Computed values

r²SCAN+rVV10 gives a single C adatom on W(110) a shortest distance to an W atom at the most stable adsorption site of 1.99 Å, a perpendicular height over the clean surface's highest atom, in the most favorable site of 0.44 Å, a Bader charge at the preferred adsorption site of -1.54 e and an absolute Hirshfeld spin moment of the adatom at its most stable site of 0.00 Bohr magnetons.